Computed values

In the lab, AlF3 (phase not stated) shows a thermal conductivity of 0.31 W/(m K) (cross-plane, 0.194-0.544 um film on sapphire). PBEsol predicts that rhombohedral aluminum fluoride (temperature: 300, grain: 20) has a PBEsol phonon thermal conductivity in the c direction at 300 K from the Boltzmann transport equation of 19.53 W m⁻¹ K⁻¹.
r2SCAN predicts that TbNbO4 (terbium niobate) [I4_1/amd] has a shear elastic modulus of 46 GPa and an elastic modulus of 124 GPa.
r2SCAN+rVV10 predicts that Al6Au5HgMg11LiO24 [P2/m] has a theoretical VBM–CBM gap of 1.36 eV.
r2SCAN+U predicts that TiNiGe2O7 [P1] has a heat of formation of -2.15 eV per atom.
Experiment gives TiO2 (P42/mnm) a size of the birefringence of 0.287 (rutile, mean value) and a refractive index of 2.7 (rutile, pigment). r2SCAN with independent particles and HSE06's gap, at long wavelengths gives rutile TiO2 [P42/mnm] a long-wavelength birefringence in the independent-particle approximation of 0.194 and an independent-particle refractive index in the long-wavelength limit of 2.44.
Boltzmann equation in the hybrid HSE06 predicts that Ta4Cu2O11 [C2/c] (temperature: 300) has an average lattice thermal conductivity at 300 K from the Boltzmann transport equation (HSE06) of 2.59 W m⁻¹ K⁻¹, a mean relative phonon linewidth at 300 K (BTE, HSE06) of 3.03 % and a ratio of coherences' conductivity κ_C to total lattice thermal conductivity at 300 K (Boltzmann equation, HSE06) of 25.21 %.
r2SCAN+rVV10 predicts that Sn2Zn4SeS3Cl8 [P2/c] has a bulk modulus K of 23 GPa.
r2SCAN gives Tl2Pb2O3 [C2/c] a bulk modulus K of 19 GPa.
derived from AMSET without the carriers' screening of phonons (r2SCAN's bands fitted to HSE06's, with spin-orbit coupling), and from the phonons' Boltzmann equation (r2SCAN) gives LiTiRhSi [F-43m] (temperature: 900, bands: hse06, carriers: holes, doping: 19) a maximum p-type thermoelectric figure of merit at 900 K (κ_L scaled from 300 K) of 1.07.
r2SCAN gives the (40-3) surface of MgGa6Al5Nb3O24 [Cm] (remark: may be polar) an E_surf of 1.18 J m-2.
r2SCAN gives Sc2Cu2O2SeS [P4mm] a heat of formation of -2.06 eV per atom.
r2SCAN predicts that SnPt3O8 [Pm] has a magnetic moment per atom of 0.00 μB per atom.